DFT results

DFT-r2SCAN gives a neutral Ga vacancy (next to 7 Rh and 1 Ru) in RuRh2Ga3 in P-3m1 (36-atom cell) (remark: doubtful) a density of electronic states g(E) within roughly 0.4 eV on either side of the Fermi level of 0.320 states/eV per atom.

DFT-r2SCAN gives a vanadium atom occupying a zinc lattice site in ZnWO₄ (zinc tungstate) in P2/c, monoclinic (1 of 4 replaced) a net magnetic moment of the simulation cell (spin only) of 3 μB and a maximum site-projected spin moment of 2.356 μB.

DFT-HSE06 gives a phosphorus atom occupying a nitrogen lattice site (P_N) (site 1 of 4) in Sc₅Y₃N₈ in C2/m, monoclinic (1 of 16 replaced) a calculated largest spacing between adjacent energy levels near the Fermi level of 0.719 eV and a calculated E_LUMO − E_HOMO of 0.719 eV.

DFT-PBEsol gives a cadmium atom occupying a silver lattice site (Cd_Ag) in AgRuY₂C in P4/mmm, tetragonal (1 of 6 replaced) a ΔE_sub of -0.20 eV.

DFT-r2SCAN predicts that the Ru₄VHf₅(101) surface in P4/mmm, tetragonal (12.6-Å-thick slab) (remark: not the ground state; doubtful) has a mean NN distance of 2.692 Å, a film thickness (nucleus to nucleus) of 11.89 Å and a minimum distance between any two atoms of 2.555 Å.

WC gives AuNi₂Zr₂ in P4/mbm, tetragonal a density of electronic states g(E) within roughly 0.4 eV on either side of the Fermi level of 0.719 states/eV per atom.

DFT-r2SCAN predicts that CaBa₂O₃ in Immm, orthorhombic has an atomic volume of 18.7 Å^3/atom.

DFT-PBEsol predicts that As substituting for S (site 1 of 2) in SnHgS2 in P3m1 (1 in 18) has a ΔE_sub of 1.37 eV.

DFT-PBEsol predicts that Ni6ZnAl8 in R-3 has a density of electronic states g(E) within roughly 0.4 eV on either side of the Fermi level of 0.322 states/eV per atom.

optPBE-vdW gives Co₇Mn₂Nb₃ in C2/m, monoclinic a density of electronic states g(E) within roughly 0.4 eV on either side of the Fermi level of 1.422 states/eV per atom, a spin polarisation near the Fermi level of -10.08 % and a maximum site-projected spin moment of 2.188 μB.

DFT-r2SCAN gives the Ir₃B₂(010) surface in Fdd2, orthorhombic (9.0-Å-thick slab) a mean NN distance of 2.084 Å, a film thickness (nucleus to nucleus) of 7.860 Å and a minimum distance between any two atoms of 2.042 Å.

DFT-HSE06 gives an antimony atom occupying a cobalt lattice site (Sb_Co) in B20 cobalt monosilicide in P2₁3, cubic (1 of 16 replaced) a calculated E_LUMO − E_HOMO of 0.000 eV.